At the HSE06 hybrid DFT level, In2ZnLaAg (I4mm, No. 107) (in the unit cell of MgLaZnIn2) shows a density of electronic states g(E) within roughly 0.2 eV on either side of the Fermi level of 0.443 states/eV per atom.
According to SCAN+rVV10, Ga2NiSe4 (P-42m, No. 111) has a formation energy from the elements of -0.47 eV per atom.
According to GGA-PBEsol, ZrLi2RbKTe4 (P2, No. 3) has a harmonic average of the effective mass of holes over crystal directions of 0.604 m_e, a G_VRH of 7.38 GPa, an isotropic Young's modulus in the Voigt–Reuss–Hill (VRH) scheme of 18.87 GPa, a highest Γ-point phonon frequency of the simulation cell of 372.2 1/cm, a ΔH_mix relative to Rb2Li2ZrTe4 (C222) and K2Li2ZrTe4 (C222) of 0.432 meV per atom and a Poisson's ratio from the Hill-averaged bulk and shear moduli of 0.278.
At the rev-vdW-DF2 level, Te2Se (R3m, No. 160) (-2% equibiaxial strain in (0001)) shows a total energy per atom referenced to zero strain of 5.733 meV per atom and an average in-plane stress (tensile positive) of -1.526 GPa.
According to GGA-PBEsol, Sc2SbBi (P63/mmc, No. 194) (at 2 GPa) has a mean atomic volume of 24.8 Å³/atom.
At the PET-OMat-S (machine-learned potential) level, zinc-blende MgTe (+0.8% equibiaxial strain in (001)) shows a total energy per atom referenced to zero strain of 0.325 meV per atom and an average in-plane stress (tensile positive) of 0.190 GPa.
According to DFT-LDA, HfTa2Pt2S10 (C2/m) (+0.75% biaxial strain in the (100) plane) has a density of electronic states g(E) within roughly 0.4 eV on either side of the Fermi level of 0.310 states/eV per atom.
At the rSCAN level, In2ScYN4 (P4mm, No. 99) (-3% strain along [001], no Poisson relaxation) shows a theoretical min. direct gap of 1.062 eV.
According to vdW-DF-cx, V2TiZrSi2 (P4mm, No. 99) (in the unit cell of ZrTiTa2Si2) has a density of electronic states g(E) within roughly 0.2 eV on either side of the Fermi level of 0.618 states/eV per atom.
According to r2SCAN+rVV10, V3TaC4 (Pm-3m, No. 221) (remark: doubtful: it includes the strain energy of another functional's geometry) has a formation energy from the elements of -0.59 eV per atom.
At the PET-MAD-S 1.6+D3(BJ) (machine-learned potential) level, PoSe2 (C2/m) shows a mean atomic volume of 29.3 Å³/atom.
According to mBEEF, PdNbGe (P63/mmc, No. 194) has a density of electronic states g(E) within roughly 0.2 eV on either side of the Fermi level of 0.561 states/eV per atom.
At the optB88-vdW level, SnLa4Se3 (I4/mmm, No. 139) (remark: doubtful: it includes the strain energy of another functional's geometry) shows a formation energy from the elements of -1.77 eV per atom.
According to HSE06 hybrid DFT, Sn2Sc2La2N (I4/mmm, No. 139) has a mean atomic volume of 24.4 Å³/atom.
At the r2SCAN meta-GGA level, ordered Nb4Mo0.5W0.5 (P-1, No. 2) shows a density of electronic states g(E) within roughly 0.4 eV on either side of the Fermi level of 1.104 states/eV per atom, a G_VRH of 36.32 GPa, an isotropic Young's modulus in the Voigt–Reuss–Hill (VRH) scheme of 102.5 GPa, a highest Γ-point phonon frequency of the simulation cell of 220.7 1/cm, a ΔH_mix relative to Nb4Mo (I4/m) and Nb4W (I4/m) of 0.483 meV per atom and a Poisson's ratio from the Hill-averaged bulk and shear moduli of 0.411.
According to r2SCAN+SOC, CuLiAuPSe4 (I-4, No. 82) has a mean atomic volume of 22.2 Å³/atom.
According to HSE06 hybrid DFT, Heusler GaMnCo2 (-1% equibiaxial strain in (111)) (remark: doubtful) has a total energy per atom referenced to zero strain of 2.267 meV per atom and an average in-plane stress (tensile positive) of -2.716 GPa.
At the GGA-PBEsol level, Al3BN2P2 (P-4m2, No. 115) (at 8 GPa) (remark: without LO-TO splitting) shows a highest optical phonon frequency at Γ of 749 1/cm.
According to r2SCAN meta-GGA, Nb2CN (Cmc21, No. 36) has a formation energy from the elements of -0.82 eV per atom.
According to HSE06 hybrid DFT, Pb2BiNbO6 (P4/mmm) has a theoretical bandgap of 0.00 eV.
According to GGA-PBEsol, Ga2CS (I-42d, No. 122) (-1.2% equibiaxial strain in (100)) (remark: doubtful: two programs disagree under PBEsol) has a mean atomic volume of 15.4 Å³/atom.
According to vdW-DF2, K2LaBiTe4 (P2/m) (remark: doubtful: it includes the strain energy of another functional's geometry) has a formation energy from the elements of -1.13 eV per atom.
At the B1WC level, Mg3Zn3S2Se2Te2 (P1) (remark: doubtful: it includes the strain energy of another functional's geometry) shows a ΔH_mix relative to Zn3SSeTe (Cm) and Mg3SSeTe (Cm) of 20.24 meV per atom.
At the MACE-MPA-0+D3(BJ) (machine-learned potential) level, SnHf2GeO8 (I-4m2, No. 119) shows a compression modulus of 200 GPa.